Calculated properties

We ran GGA-PBEsol on the band of the C-C stretch of CH bonded to C and Si (one mode per cell) at the reacting site after the step C2H2(g) → C2H2* (at the two atoms of one dimer (bare Si and bare Si)) on otherwise H-covered Si(001)-2×1 (2.4 nm² cell) (remark: not checked against measurements; the product may have lower forms) and found that its infrared intensity per cell for polarization perpendicular to the surface is 0.0 km/mol.

We ran GGA-PBEsol on the band of the Si-F stretch of F bonded to Si (mixed with the motion of the slab's own bonds; 8 modes per cell) on α-cristobalite SiO2(101) with 4.9 F per nm² (1.6 nm² cell) (remark: not checked against measurements; rough, from few k-points) and found that its IR band intensity per simulation cell (sum over both field directions parallel to the surface) is 280 km/mol.